Relaxed structures from a DFT study of As on Si's site next to a vacancy of Si in SiC (P63mc)

They can include metastable forms and reference structures, such as a clean host or a free molecule. Learned potentials proposed many of the starting structures, and made any amorphous part.

A periodic cell (AsC200Si198, charge -1, net moment 2 μB), relaxed in r2SCAN:
399
Lattice="15.3893 0 0 -7.6947 13.3275 0 0 0 20.1545" pbc="T T T"
Si -0.001 -0.001 -0.002
Si 6.156 0 0
Si 9.233 0 0
Si 12.31 0 0
Si -1.54 2.665 -0.001
Si 4.617 2.665 -0.001
Si 7.695 2.665 0
Si 10.772 2.666 0
Si -3.079 5.331 -0.001
Si -0.001 5.331 -0.001
Si 3.078 5.331 -0.001
Si 6.156 5.331 0
Si 9.233 5.331 0
Si -4.618 7.997 -0.002
Si -1.54 7.997 -0.002
Si 1.539 7.997 -0.001
Si 4.617 7.997 -0.001
Si 7.695 7.997 -0.002
Si -3.079 10.662 -0.002
Si 0 10.663 -0.001
Si 3.077 10.663 0
Si 6.155 10.663 -0.002
C 0 0.001 1.887
C 3.078 0.001 1.887
C 6.156 0.001 1.889
C 9.234 0 1.889
C 12.311 0.001 1.889
C -1.54 2.666 1.888
C 1.539 2.667 1.886
C 4.618 2.667 1.888
C 7.695 2.666 1.889
C 10.773 2.666 1.89
C -3.078 5.331 1.888
C 0 5.331 1.888
C 3.078 5.332 1.888
C 6.156 5.331 1.888
C 9.234 5.331 1.889
C -4.617 7.996 1.887
C -1.538 7.996 1.886
C 1.539 7.997 1.888
C 4.616 7.996 1.887
C 7.695 7.996 1.887
C -6.156 10.662 1.885
C -3.077 10.662 1.887
C 0.001 10.663 1.888
C 3.077 10.663 1.888
C 6.155 10.662 1.887
Si 0 1.778 2.517
Si 3.078 1.778 2.516
Si 6.156 1.777 2.52
Si 9.234 1.777 2.521
Si 12.312 1.777 2.521
Si -1.539 4.443 2.519
Si 1.539 4.443 2.518
Si 4.617 4.443 2.519
Si 7.695 4.443 2.521
Si 10.773 4.443 2.521
Si -3.077 7.108 2.518
Si 0 7.109 2.519
Si 3.078 7.109 2.519
Si 6.156 7.109 2.518
Si 9.234 7.109 2.519
Si -4.617 9.774 2.518
Si -1.538 9.773 2.517
Si 1.539 9.774 2.52
Si 4.617 9.774 2.518
Si 7.695 9.774 2.517
Si -6.156 12.438 2.517
Si -3.078 12.439 2.519
Si 0 12.439 2.52
Si 3.078 12.439 2.521
Si 6.155 12.439 2.518
C 0 1.78 4.41
C 3.079 1.781 4.409
C 6.156 1.778 4.415
C 9.234 1.778 4.416
C 12.312 1.777 4.416
C -1.538 4.443 4.414
C 1.539 4.445 4.413
C 4.617 4.444 4.413
C 7.695 4.444 4.416
C 10.773 4.443 4.416
C -3.075 7.108 4.41
C 0.001 7.108 4.413
C 3.078 7.109 4.414
C 6.154 7.108 4.41
C 9.234 7.109 4.412
C -4.617 9.774 4.409
C -1.535 9.773 4.409
C 1.54 9.774 4.414
C 4.616 9.773 4.411
C 7.695 9.774 4.408
C -6.156 12.439 4.41
C -3.078 12.439 4.413
C 0.001 12.439 4.415
C 3.079 12.439 4.416
C 6.155 12.439 4.411
Si 0.001 0.001 5.032
Si 3.076 0.003 5.033
Si 9.234 0 5.04
Si 12.314 -0.001 5.041
Si -1.538 2.667 5.038
Si 1.539 2.668 5.033
Si 4.617 2.668 5.035
Si 7.695 2.667 5.04
Si 10.774 2.667 5.04
Si -3.077 5.333 5.039
Si 0 5.333 5.038
Si 3.079 5.333 5.038
Si 6.157 5.334 5.039
Si 9.234 5.335 5.042
Si -4.614 7.998 5.036
Si -1.538 7.998 5.038
Si 1.54 7.997 5.039
Si 4.618 7.997 5.039
Si 7.693 7.998 5.036
Si -6.156 10.661 5.041
Si -3.076 10.658 5.036
Si 0 10.661 5.04
Si 3.079 10.661 5.04
Si 6.156 10.659 5.036
Si -1.539 13.326 5.039
C 0.001 0.004 6.912
C 3.074 0.009 6.914
C 6.156 -0.001 6.928
C 9.235 0 6.928
C 12.314 -0.001 6.929
C -1.538 2.667 6.927
C 1.539 2.671 6.924
C 4.619 2.67 6.924
C 7.696 2.667 6.928
C 10.774 2.667 6.929
C -3.077 5.333 6.927
C 0.001 5.332 6.927
C 3.079 5.332 6.927
C 6.157 5.334 6.927
C 9.235 5.335 6.93
C -4.611 7.997 6.914
C -1.536 7.996 6.926
C 1.541 7.997 6.927
C 4.617 7.997 6.927
C 7.691 7.998 6.915
C -6.152 10.664 6.926
C -3.073 10.654 6.91
C 0.002 10.663 6.927
C 3.08 10.662 6.927
C 6.155 10.658 6.916
Si 1.535 0.887 7.528
Si 4.616 0.89 7.542
Si 7.696 0.889 7.558
Si 10.776 0.888 7.56
Si 13.855 0.887 7.559
Si -0.001 3.556 7.556
Si 3.079 3.556 7.555
Si 6.158 3.559 7.557
Si 9.236 3.559 7.56
Si 12.313 3.557 7.559
Si -1.539 6.222 7.558
Si 1.54 6.221 7.558
Si 4.619 6.222 7.559
Si 7.696 6.229 7.563
Si 10.774 6.229 7.562
Si -3.08 8.888 7.555
Si 0.001 8.886 7.559
Si 3.08 8.886 7.559
Si 6.161 8.888 7.559
Si 9.236 8.89 7.558
Si -1.545 11.544 7.566
Si 1.541 11.549 7.56
Si 4.625 11.546 7.563
Si 7.701 11.547 7.559
Si -4.607 11.551 7.569
C 1.518 0.904 9.439
C 4.65 0.932 9.449
C 9.231 8.695 9.386
C -3.071 8.887 9.449
C -4.477 11.589 9.364
C 7.533 11.638 9.389
C 7.699 0.892 9.453
C 10.776 0.89 9.455
C 13.849 0.904 9.455
C 0.002 3.556 9.453
C 3.08 3.559 9.453
C 6.162 3.561 9.453
C 9.236 3.557 9.455
C 12.314 3.556 9.454
C -1.535 6.22 9.454
C 1.54 6.22 9.454
C 4.615 6.22 9.455
C 7.687 6.214 9.457
C 10.784 6.215 9.456
C 0.005 8.884 9.454
C 3.077 8.883 9.455
C 6.15 8.881 9.455
C -1.509 11.543 9.46
C 4.609 11.546 9.458
C 1.548 11.551 9.454
Si 9.239 -0.001 10.076
Si -1.54 2.67 10.08
Si 1.54 2.683 10.081
Si 4.626 2.694 10.084
Si 7.699 2.669 10.077
Si 10.775 2.668 10.077
Si -3.075 5.333 10.079
Si 0 5.335 10.077
Si 3.078 5.337 10.078
Si 6.157 5.336 10.08
Si 9.236 5.34 10.076
Si -4.612 8.013 10.088
Si -1.54 8.001 10.075
Si 1.54 7.997 10.077
Si 4.618 7.998 10.079
Si 7.691 8.01 10.093
Si -3.091 10.667 10.069
Si 0.012 10.661 10.079
Si 3.079 10.661 10.08
Si 6.165 10.65 10.093
As -4.617 13.266 10.063
Si -1.52 13.315 10.078
Si 4.621 13.323 10.076
Si 7.684 13.313 10.094
C -0.001 0.002 11.973
C 6.155 -0.001 11.967
C 9.234 0 11.966
C 12.312 0 11.967
C -1.538 2.668 11.969
C 1.539 2.665 11.967
C 4.616 2.668 11.969
C 7.694 2.666 11.967
C 10.773 2.667 11.967
C -3.076 5.332 11.969
C 0 5.331 11.967
C 3.077 5.331 11.968
C 6.153 5.33 11.97
C 9.233 5.333 11.967
C -4.615 7.997 11.971
C -1.539 7.996 11.966
C 1.538 7.996 11.968
C 4.614 7.995 11.97
C 7.687 7.993 11.976
C -3.081 10.661 11.964
C 0.002 10.66 11.97
C 3.076 10.66 11.97
C 6.149 10.657 11.977
C -4.62 13.32 12
C 9.214 10.651 12.105
Si -0.002 1.771 12.6
Si 3.076 1.785 12.603
Si 6.157 1.776 12.597
Si 9.235 1.777 12.595
Si 12.312 1.776 12.596
Si -1.541 4.444 12.598
Si 1.538 4.445 12.598
Si 4.617 4.446 12.601
Si 7.696 4.446 12.596
Si 10.772 4.446 12.595
Si -3.084 7.114 12.597
Si -0.003 7.11 12.596
Si 3.078 7.11 12.598
Si 6.158 7.111 12.6
Si 9.232 7.117 12.594
Si -4.658 9.792 12.575
Si -1.548 9.775 12.593
Si 1.538 9.773 12.599
Si 4.619 9.774 12.6
Si 7.718 9.786 12.59
Si -6.18 12.38 12.593
Si -3.068 12.418 12.605
Si 0.002 12.436 12.596
Si 3.08 12.437 12.596
Si 6.157 12.431 12.597
C -0.002 1.78 14.495
C 3.078 1.778 14.494
C 6.155 1.776 14.493
C 9.233 1.777 14.492
C 12.311 1.777 14.493
C -1.54 4.443 14.494
C 1.538 4.442 14.494
C 4.615 4.442 14.496
C 7.694 4.443 14.493
C 10.772 4.443 14.493
C -3.077 7.106 14.494
C -0.001 7.107 14.493
C 3.076 7.107 14.495
C 6.15 7.103 14.497
C 9.232 7.11 14.495
C -4.603 9.764 14.502
C -1.538 9.773 14.492
C 1.537 9.773 14.495
C 4.61 9.771 14.497
C 7.671 9.76 14.512
C -3.08 12.438 14.497
C -0.001 12.439 14.493
C 3.077 12.439 14.493
C 6.156 12.437 14.497
C -6.158 12.457 14.507
Si 0.003 0 15.119
Si 9.234 -0.001 15.114
Si -1.54 2.666 15.115
Si 1.536 2.664 15.116
Si 4.617 2.665 15.116
Si 7.695 2.666 15.114
Si 10.773 2.666 15.114
Si -3.079 5.333 15.114
Si -0.002 5.332 15.115
Si 3.077 5.331 15.116
Si 6.155 5.332 15.116
Si 9.233 5.336 15.114
Si -4.615 8.001 15.115
Si -1.541 7.997 15.113
Si 1.537 7.996 15.115
Si 4.616 7.996 15.116
Si 7.689 7.999 15.119
Si -3.083 10.653 15.116
Si -0.003 10.66 15.114
Si 3.077 10.661 15.116
Si 6.155 10.654 15.12
Si 9.23 10.657 15.086
Si -4.624 13.326 15.119
Si -1.541 13.326 15.116
Si 4.619 13.325 15.115
C 3.08 0.001 17.009
C 6.156 0 17.006
C 9.233 0 17.005
C 12.31 0 17.006
C 15.385 0.001 17.01
C -1.54 2.665 17.006
C 1.539 2.665 17.006
C 4.616 2.665 17.006
C 7.694 2.665 17.005
C 10.772 2.665 17.005
C -3.079 5.33 17.006
C -0.001 5.331 17.005
C 3.077 5.331 17.006
C 6.155 5.329 17.007
C 9.233 5.33 17.006
C -1.54 7.997 17.005
C 1.538 7.996 17.006
C 4.616 7.996 17.007
C 7.693 7.992 17.012
C 10.772 7.993 17.009
C -3.076 10.663 17.009
C -0.001 10.662 17.005
C 3.076 10.663 17.007
C 6.151 10.664 17.012
C 9.232 10.661 16.998
Si 1.538 0.886 17.635
Si 4.616 0.887 17.636
Si 7.694 0.888 17.635
Si 10.772 0.889 17.635
Si 13.849 0.888 17.636
Si -0.001 3.553 17.634
Si 3.077 3.553 17.635
Si 6.155 3.554 17.635
Si 9.233 3.554 17.634
Si 12.311 3.554 17.635
Si -1.541 6.22 17.634
Si 1.538 6.22 17.635
Si 4.617 6.22 17.635
Si 7.695 6.219 17.637
Si 10.771 6.22 17.636
Si -3.081 8.885 17.634
Si -0.001 8.885 17.634
Si 3.077 8.885 17.635
Si 6.156 8.885 17.636
Si 9.232 8.887 17.631
Si -4.621 11.547 17.631
Si 7.696 11.548 17.631
Si -1.541 11.55 17.636
Si 1.538 11.55 17.635
Si 4.616 11.551 17.637
C 1.539 0.889 19.531
C 4.618 0.889 19.532
C 7.695 0.889 19.531
C 10.772 0.889 19.531
C 13.849 0.889 19.532
C -0.001 3.554 19.53
C 3.078 3.554 19.531
C 6.156 3.553 19.531
C 9.233 3.553 19.531
C 12.311 3.554 19.531
C -1.539 6.219 19.53
C 1.539 6.22 19.531
C 4.617 6.219 19.531
C 7.695 6.218 19.533
C 10.772 6.218 19.532
C -3.078 8.885 19.531
C 0 8.885 19.531
C 3.077 8.886 19.531
C 6.155 8.885 19.532
C 9.233 8.885 19.53
C -4.617 11.55 19.53
C -1.538 11.551 19.532
C 1.538 11.551 19.531
C 4.615 11.552 19.533
C 7.694 11.551 19.53
Si 3.078 -0.001 20.152
Si 1.538 2.665 20.152
Si -6.156 10.662 20.152

A periodic cell (AsC200Si198, charge -2, net moment 1 μB), relaxed in r2SCAN:
399
Lattice="15.3893 0 0 -7.6947 13.3275 0 0 0 20.1545" pbc="T T T"
Si 3.078 -0.001 -0.002
Si 6.156 0 0.001
Si 9.234 0 0.001
Si 12.31 0 0.001
Si 1.538 2.665 -0.002
Si 4.617 2.665 0
Si 7.695 2.666 0
Si 10.772 2.665 0
Si 13.849 2.665 -0.001
Si -0.001 5.331 -0.001
Si 3.078 5.331 -0.001
Si 6.156 5.331 0
Si 9.233 5.331 0.001
Si 12.31 5.33 0
Si -4.618 7.997 -0.002
Si -1.54 7.997 -0.001
Si 1.539 7.997 -0.001
Si 4.617 7.997 -0.002
Si -3.079 10.663 -0.002
Si 0 10.663 0
Si 3.077 10.663 0
Si 7.694 13.326 -0.002
C -0.001 0.001 1.886
C 3.078 0.001 1.886
C 6.156 0.001 1.89
C 9.233 0 1.89
C 12.31 0.001 1.889
C -1.541 2.666 1.887
C 1.538 2.667 1.886
C 4.617 2.666 1.888
C 7.694 2.666 1.89
C 10.772 2.666 1.89
C -3.078 5.33 1.888
C -0.001 5.331 1.887
C 3.077 5.331 1.887
C 6.155 5.33 1.888
C 9.233 5.33 1.889
C -4.617 7.996 1.886
C -1.539 7.996 1.886
C 1.538 7.997 1.888
C 4.615 7.996 1.885
C 7.694 7.996 1.886
C -6.156 10.662 1.884
C -3.078 10.663 1.886
C 0.001 10.663 1.888
C 3.076 10.663 1.887
C 6.154 10.662 1.885
Si -0.001 1.777 2.518
Si 3.077 1.777 2.518
Si 6.155 1.777 2.522
Si 9.233 1.777 2.522
Si 12.311 1.776 2.523
Si -1.54 4.442 2.521
Si 1.538 4.443 2.519
Si 4.616 4.443 2.52
Si 7.694 4.444 2.522
Si 10.772 4.443 2.522
Si -3.078 7.109 2.519
Si -0.001 7.108 2.52
Si 3.077 7.109 2.52
Si 6.155 7.109 2.519
Si 9.233 7.109 2.52
Si -4.619 9.775 2.52
Si -1.539 9.774 2.519
Si 1.539 9.774 2.521
Si 4.616 9.773 2.519
Si 7.695 9.775 2.519
Si -6.157 12.438 2.52
Si -3.079 12.439 2.521
Si 0 12.439 2.522
Si 3.078 12.439 2.523
Si 6.155 12.438 2.521
C -0.001 1.78 4.408
C 3.077 1.78 4.409
C 6.155 1.777 4.416
C 9.233 1.777 4.417
C 12.311 1.777 4.416
C -1.54 4.443 4.414
C 1.538 4.444 4.413
C 4.616 4.444 4.414
C 7.694 4.444 4.416
C 10.772 4.443 4.416
C -3.076 7.108 4.41
C 0 7.108 4.413
C 3.076 7.108 4.413
C 6.152 7.108 4.409
C 9.233 7.109 4.411
C -4.618 9.775 4.406
C -1.537 9.772 4.408
C 1.538 9.774 4.414
C 4.613 9.772 4.407
C 7.694 9.774 4.406
C -6.156 12.44 4.408
C -3.078 12.439 4.413
C 0 12.439 4.416
C 3.078 12.439 4.416
C 6.154 12.438 4.411
Si 0 0 5.039
Si 3.073 0.001 5.038
Si 9.234 -0.001 5.043
Si -1.538 2.665 5.042
Si 1.537 2.666 5.036
Si 4.615 2.667 5.038
Si 7.694 2.667 5.042
Si 10.773 2.666 5.043
Si -3.078 5.334 5.042
Si -0.001 5.332 5.04
Si 3.077 5.332 5.039
Si 6.155 5.335 5.041
Si 9.233 5.336 5.043
Si -4.616 8 5.038
Si -1.54 7.998 5.04
Si 1.538 7.997 5.04
Si 4.616 7.998 5.04
Si 7.691 8.001 5.038
Si -3.079 10.657 5.04
Si -0.002 10.66 5.042
Si 3.079 10.661 5.043
Si 6.155 10.658 5.042
Si 9.231 10.663 5.05
Si -1.541 13.325 5.042
Si 4.62 13.325 5.046
C 0.001 0.005 6.907
C 3.073 0.007 6.915
C 9.234 0 6.929
C -1.54 2.666 6.928
C 1.537 2.67 6.924
C 4.617 2.669 6.926
C 7.695 2.667 6.929
C 10.772 2.667 6.929
C -3.079 5.334 6.927
C -0.001 5.332 6.927
C 3.077 5.331 6.927
C 6.155 5.334 6.927
C 9.233 5.336 6.93
C -4.613 7.999 6.913
C -1.538 7.996 6.926
C 1.538 7.996 6.927
C 4.613 7.995 6.925
C 7.688 7.999 6.912
C -6.159 10.669 6.921
C -3.074 10.653 6.911
C -0.001 10.662 6.927
C 3.077 10.662 6.927
C 6.15 10.652 6.908
C -1.54 13.326 6.93
C 4.62 13.325 6.931
Si 1.53 0.88 7.531
Si 4.611 0.886 7.547
Si 7.694 0.888 7.56
Si 10.778 0.886 7.562
Si 13.86 0.88 7.57
Si -0.003 3.553 7.557
Si 3.076 3.554 7.557
Si 6.156 3.559 7.558
Si 9.235 3.56 7.562
Si 12.313 3.557 7.561
Si -1.54 6.222 7.559
Si 1.538 6.221 7.558
Si 4.616 6.223 7.559
Si 7.694 6.234 7.564
Si 10.771 6.233 7.564
Si -3.083 8.89 7.557
Si -0.001 8.886 7.56
Si 3.078 8.887 7.56
Si 6.158 8.892 7.558
Si 9.23 8.901 7.556
Si -4.616 11.545 7.577
Si -1.549 11.543 7.571
Si 1.54 11.547 7.562
Si 4.629 11.543 7.573
Si 7.683 11.55 7.604
C 1.512 0.898 9.437
C 9.229 8.692 9.378
C 6.143 8.886 9.449
C -4.456 11.589 9.365
C 7.538 11.624 9.378
C 4.647 0.932 9.452
C 7.697 0.894 9.455
C 10.772 0.892 9.455
C 13.844 0.917 9.46
C 0 3.556 9.453
C 3.077 3.557 9.454
C 6.159 3.563 9.453
C 9.234 3.56 9.455
C 12.309 3.564 9.455
C -1.536 6.221 9.454
C 1.538 6.219 9.454
C 4.612 6.22 9.454
C 7.683 6.218 9.457
C 10.782 6.221 9.458
C -3.069 8.889 9.45
C 0.004 8.883 9.455
C 3.072 8.883 9.455
C -1.504 11.541 9.464
C 4.585 11.54 9.462
C 1.54 11.551 9.455
Si 9.238 -0.001 10.075
Si 1.536 2.671 10.078
Si 4.624 2.692 10.083
Si 7.697 2.671 10.076
Si 10.774 2.669 10.075
Si 13.844 2.669 10.078
Si -3.079 5.336 10.078
Si -0.001 5.332 10.076
Si 3.077 5.335 10.077
Si 6.155 5.339 10.078
Si 9.233 5.346 10.075
Si -4.615 8.024 10.089
Si -1.542 8.002 10.075
Si 1.539 7.997 10.077
Si 4.62 8.005 10.075
Si 7.686 8.022 10.086
Si -3.087 10.672 10.071
Si 0.012 10.662 10.079
Si 3.074 10.664 10.078
Si 6.189 10.684 10.06
As -4.626 13.256 10.061
Si -1.523 13.315 10.078
Si 4.624 13.319 10.071
Si 7.671 13.261 10.064
C 6.157 0 11.969
C 9.234 0.001 11.967
C 12.312 0 11.967
C -1.538 2.669 11.969
C 1.539 2.663 11.966
C 4.616 2.669 11.97
C 7.694 2.668 11.967
C 10.773 2.668 11.967
C -3.076 5.333 11.969
C 0 5.331 11.967
C 3.077 5.331 11.968
C 6.153 5.333 11.969
C 9.234 5.335 11.967
C -4.613 8 11.974
C -1.538 7.996 11.968
C 1.539 7.995 11.968
C 4.615 7.997 11.967
C 7.69 7.998 11.972
C -3.074 10.661 11.969
C 0.005 10.659 11.972
C 3.075 10.659 11.971
C 6.154 10.66 11.966
C -4.617 13.32 12.002
C 7.695 13.324 11.965
C 9.235 10.65 12.132
Si -0.003 1.759 12.59
Si 3.076 1.781 12.6
Si 6.157 1.776 12.595
Si 9.235 1.778 12.593
Si 12.314 1.773 12.592
Si -1.54 4.442 12.597
Si 1.538 4.441 12.595
Si 4.618 4.447 12.599
Si 7.696 4.449 12.594
Si 10.772 4.447 12.593
Si -3.085 7.116 12.596
Si -0.002 7.11 12.595
Si 3.08 7.111 12.595
Si 6.162 7.117 12.595
Si 9.233 7.124 12.591
Si -4.656 9.798 12.586
Si -1.546 9.777 12.594
Si 1.541 9.774 12.599
Si 4.629 9.78 12.59
Si 7.731 9.798 12.579
Si -6.178 12.371 12.59
Si -3.069 12.418 12.605
Si 0.003 12.436 12.595
Si 3.083 12.437 12.592
Si 6.164 12.428 12.588
C -0.002 1.78 14.492
C 3.08 1.779 14.494
C 6.156 1.777 14.493
C 9.234 1.777 14.492
C 12.311 1.777 14.492
C -1.539 4.443 14.495
C 1.539 4.442 14.493
C 4.616 4.442 14.495
C 7.695 4.444 14.493
C 10.772 4.443 14.493
C -3.074 7.104 14.496
C 0.001 7.107 14.494
C 3.077 7.107 14.494
C 6.152 7.104 14.495
C 9.234 7.112 14.496
C -4.59 9.759 14.513
C -1.533 9.772 14.495
C 1.539 9.772 14.497
C 4.612 9.772 14.494
C 7.669 9.759 14.511
C -3.079 12.438 14.5
C 0 12.439 14.494
C 3.078 12.439 14.493
C 6.157 12.437 14.496
C -6.156 12.465 14.511
Si 0.004 0 15.116
Si 3.069 -0.001 15.119
Si 9.235 -0.001 15.113
Si -1.538 2.664 15.111
Si 1.536 2.663 15.112
Si 4.617 2.665 15.114
Si 7.695 2.667 15.113
Si 10.774 2.666 15.112
Si -3.077 5.333 15.113
Si -0.001 5.331 15.113
Si 3.077 5.332 15.113
Si 6.156 5.334 15.113
Si 9.234 5.339 15.112
Si -4.611 8.002 15.117
Si -1.54 7.997 15.113
Si 1.539 7.996 15.114
Si 4.618 7.999 15.112
Si 7.689 8.003 15.116
Si -3.079 10.651 15.12
Si 0 10.66 15.114
Si 3.08 10.66 15.112
Si 6.158 10.654 15.116
Si 9.233 10.658 15.068
Si -1.541 13.325 15.115
Si 4.622 13.324 15.111
C 3.082 0.002 17.011
C 6.157 0.001 17.007
C 9.234 0.001 17.005
C 12.31 0.001 17.006
C 15.385 0.002 17.011
C -1.54 2.665 17.005
C 1.539 2.665 17.005
C 4.617 2.665 17.006
C 7.695 2.666 17.005
C 10.772 2.666 17.004
C -3.079 5.33 17.006
C 0 5.331 17.005
C 3.077 5.331 17.005
C 6.156 5.33 17.006
C 9.233 5.33 17.006
C -1.539 7.996 17.006
C 1.539 7.996 17.006
C 4.616 7.996 17.006
C 7.694 7.991 17.012
C 10.772 7.991 17.012
C -6.156 10.662 16.993
C -3.073 10.665 17.013
C 0.001 10.663 17.007
C 3.077 10.663 17.006
C 6.151 10.664 17.011
Si 1.538 0.885 17.634
Si 4.617 0.887 17.637
Si 7.695 0.889 17.634
Si 10.773 0.888 17.634
Si 13.85 0.887 17.636
Si -0.001 3.553 17.633
Si 3.077 3.553 17.633
Si 6.156 3.554 17.634
Si 9.234 3.555 17.633
Si 12.311 3.554 17.633
Si -1.54 6.22 17.634
Si 1.539 6.22 17.634
Si 4.617 6.22 17.633
Si 7.696 6.22 17.636
Si 10.771 6.22 17.636
Si -3.08 8.886 17.634
Si -0.001 8.886 17.634
Si 3.079 8.886 17.633
Si 6.158 8.887 17.633
Si 9.233 8.889 17.629
Si -4.621 11.547 17.629
Si 7.698 11.548 17.628
Si -1.539 11.551 17.637
Si 1.539 11.551 17.634
Si 4.618 11.551 17.636
C 1.539 0.889 19.531
C 4.618 0.889 19.533
C 7.695 0.889 19.532
C 10.772 0.889 19.531
C 13.848 0.889 19.532
C -0.001 3.554 19.53
C 3.078 3.554 19.53
C 6.156 3.554 19.531
C 9.233 3.553 19.531
C 12.31 3.554 19.531
C -1.54 6.219 19.53
C 1.538 6.219 19.531
C 4.617 6.219 19.53
C 7.695 6.217 19.533
C 10.772 6.217 19.533
C -3.078 8.885 19.532
C 0 8.886 19.531
C 3.077 8.886 19.531
C 6.155 8.885 19.531
C 9.233 8.885 19.529
C -4.617 11.551 19.529
C -1.537 11.552 19.534
C 1.539 11.552 19.531
C 4.615 11.552 19.533
C 7.694 11.55 19.529
Si 7.695 7.997 20.152
Si -6.156 10.662 20.152
Si 6.156 10.663 20.152
